A neutral Pd monovacancy in cubic SrPd4Ag in F-43m (24-atom supercell, elemental reference states) was studied in OFR2, where its formation energy equals 1.46 eV.
Within DFT-LDA, a neutral Ta monovacancy (site 1 of 4) in trigonal VTa4NbC6 in P3m1 (48-atom supercell, elemental reference states) (remark: doubtful: it includes the strain energy of another functional's geometry) is found to have a formation energy of 5.47 eV.
Within SevenNet-l3i5 (machine-learned potential), a neutral Co monovacancy in tetragonal Y3CoNi2 in P4/mmm (24-atom supercell, elemental reference states) is found to have a formation energy of 0.34 eV.
A neutral Sn monovacancy (site 6 of 6) in trigonal Sn6Ge5Si in P3m1 (36-atom supercell, elemental reference states) was studied in DFT (PBEsol), where its formation energy equals 0.52 eV.
Within DFT (PBEsol), a neutral Y monovacancy in tetragonal Y2Au2In in P4/mbm (30-atom supercell, elemental reference states) is found to have a formation energy of 3.24 eV.
Within DFT-LDA, neutral Bi on the Te site in tetragonal La2BiSbTe2 in P-4m2 (24-atom supercell, elemental reference states) (remark: doubtful: it includes the strain energy of another functional's geometry) is found to have a formation energy of 1.83 eV.
Within MACE-MPA-0 (machine-learned potential), a neutral N monovacancy (site 3 of 4) in monoclinic Mg3GeSi4N8 in C2 (32-atom supercell, elemental reference states) is found to have a formation energy of 4.39 eV.
Within DFT (r2SCAN), a neutral Mo monovacancy (5-fold site) in tetragonal Ta3WMo2N4 in P4mm (40-atom supercell, elemental reference states) (remark: doubtful) is found to have a formation energy of 0.85 eV.
Within DFT (PBEsol), a neutral Ir vacancy (site 3 of 3) in WIr2Rh in Amm2 (32-atom cell, from the pure elements) is found to have a formation energy of 2.93 eV.
Within DFT (PBEsol), a neutral N self-interstitial in monoclinic Hf3TiC2N2 in C2/m (48-atom supercell, elemental reference states) is found to have a formation energy of 3.20 eV.
Within DFT (r2SCAN), a neutral Ba monovacancy (site 1 of 2) in trigonal Ba3ScNb2O9 in P-3m1 (30-atom supercell, elemental reference states) is found to have a formation energy of 3.77 eV.
Within DFT-LDA, a neutral B interstitial in Ga2Al2BAs5 in Cm (30-atom cell, from the pure elements) (remark: doubtful: it includes the strain energy of another functional's geometry) is found to have a formation energy of 1.70 eV.
A neutral Ti vacancy in Zr3Ti3Ge2Si in P31m (27-atom cell, from the pure elements) was studied in hybrid DFT (HSE06) (remark: doubtful: it includes the strain energy of another functional's geometry), where its formation energy equals 3.48 eV.
Within BEEF-vdW, a neutral He interstitial in Sc2HfZr4Ti in P4/mmm (32-atom cell, from the pure elements) (remark: doubtful: it includes the strain energy of another functional's geometry) is found to have a formation energy of 2.23 eV.
Within rMS-RPBEl, a neutral S vacancy (site 1 of 3) in TaMoS3Se in P-3m1 (36-atom cell, from the pure elements) (remark: doubtful: it includes the strain energy of another functional's geometry) is found to have a formation energy of 2.91 eV.
Within hybrid DFT (HSE06), a neutral In-on-Pd antisite in Zr2Pd2Ag2InAl in P-4m2 (32-atom cell, from the pure elements) (remark: doubtful: it includes the strain energy of another functional's geometry) is found to have a formation energy of 1.79 eV.
Within hybrid DFT (HSE06), neutral interstitial O in cubic Fe4RhPt in F-43m (24-atom supercell, elemental reference states) (remark: doubtful: it includes the strain energy of another functional's geometry) is found to have a formation energy of 0.52 eV.
A neutral Rh vacancy (4-fold site) in ScRh6As4 in P-6m2 (33-atom cell, from the pure elements) was studied in DFT (PBEsol), where its formation energy equals 0.81 eV.
Within DFT (PBEsol), a neutral S monovacancy (site 2 of 2) in rhombohedral Y8SiSe3S4 in R-3m (32-atom supercell, elemental reference states) is found to have a formation energy of 4.55 eV.
A neutral Rh vacancy in BaRh2F12 in P-1 (30-atom cell, from the pure elements) was studied in rVV10, where its formation energy equals 10.19 eV.
Within DFT (r2SCAN), neutral Pt on the Se site (site 2 of 3) in trigonal Pt3TeS2Se3 in P3m1 (36-atom supercell, elemental reference states) (remark: doubtful: it includes the strain energy of another functional's geometry) is found to have a formation energy of 1.01 eV.
A neutral O monovacancy in tetragonal Ba2CuO2F2 in I4/mmm (35-atom supercell, elemental reference states) was studied in DFT (r2SCAN), where its formation energy equals 2.75 eV.
Within DFT (PBEsol), a neutral As monovacancy in tetragonal MgAu5As in P4/mmm (28-atom supercell, elemental reference states) (remark: doubtful) is found to have a formation energy of 0.37 eV.
A neutral Pd-on-Zr antisite in ZrPtPd2 in P4/mmm (32-atom cell, from the pure elements) was studied in hybrid DFT (HSE06) (remark: doubtful: it includes the strain energy of another functional's geometry), where its formation energy equals 2.97 eV.
A neutral Hf monovacancy in hexagonal Hf2CSi in P63/mmc (32-atom supercell, elemental reference states) was studied in SOGGA (remark: doubtful: it includes the strain energy of another functional's geometry), where its formation energy equals 5.57 eV.
Within MACE-MPA-0 (machine-learned potential), a neutral Ga-on-Mg antisite in MgGa12 in Im-3 (52-atom cell, Mg-rich) (remark: doubtful: the cell's symmetry or starting geometry may have kept it from a lower structure) is found to have a formation energy of 0.54 eV.
A neutral Zn monovacancy (site 1 of 5) in triclinic Cd2HgZn5S8 in P1 (32-atom supercell, elemental reference states) was studied in PET-MAD-S 1.6 (machine-learned potential), where its formation energy equals 4.44 eV.
Within DFT (r2SCAN), neutral Se on the Sc site (next to 4 As and 2 Se) in tetragonal Sc2AsSe in P4/mmm (32-atom supercell, elemental reference states) is found to have a formation energy of 5.81 eV.
Within DFT (PBEsol), a neutral Mo monovacancy in rhombohedral MgSc2MoO6 in R3 (40-atom supercell, elemental reference states) is found to have a formation energy of 0.75 eV.
A neutral Sn vacancy (site 2 of 6) in Sn3Ge2 in Cm (30-atom cell, Ge-rich) was studied in vdW-DF-cx (remark: doubtful: it includes the strain energy of another functional's geometry), where its formation energy equals 1.45 eV.
Within PET-MAD-S 1.6 (machine-learned potential), neutral Cd on the Hg site (site 2 of 3) in trigonal ordered Cd0.5Hg0.5Se in P3m1 (36-atom supercell, elemental reference states) is found to have a formation energy of -1.02 eV.
A neutral Li monovacancy (site 2 of 3) in monoclinic Li5CuO4 in C2/m (40-atom supercell, elemental reference states) was studied in r2SCAN+rVV10, where its formation energy equals 4.19 eV.